DFT results

With r²SCAN, we obtain for YTiSbO6 in P312 a formation energy per atom of -2.8 eV per atom.
With r²SCAN, we obtain for sinoite (disilicon dinitride oxide) a formation energy per atom of -1.8 eV per atom. As measured, Si2ON2 (Cmc21) has a formation enthalpy of -887.5 kJ/mol (sinoite, 298.15 K).